Calculated properties

| crystal | symmetry | functional | 6s orbital population per Bi atom (occupied states) | bismuth 6s band centre (filled states only, valence band top at zero) [eV] | 6p orbital population per Bi atom (occupied states) | bismuth 6p band centre (filled states only, valence band top at zero) [eV] | 5d orbital population per Ta atom (occupied states) | tantalum 5d band centre (filled states only, valence band top at zero) [eV] |
|---|---|---|---|---|---|---|---|---|
| TaBiCaO5 | No. 61 | r²SCAN | 1.7 | -7.80 | 1.4 | -3.30 | 2.4 | -3.56 |